An In atom (bonded to 6 O and 1 H; to 7 O without the defect; 2.02 Å from the defect) at an O vacancy holding one H (charge +1; as H on metal; the missing O was bonded to 3 In and 1 Zn; nearest metals In at 2.1 Å, In at 2.1 Å, In at 2.5 Å, Zn at 2.7 Å and Ga at 3.1 Å) in amorphous InGaZnO4 (cooled at 3 K/ps) was studied in HSE06 on r²SCAN geometries (remark: such values missed their lab check, which had only other elements; a learned potential made the glass), where its ¹¹⁵In quadrupolar coupling constant C_Q equals -77 MHz.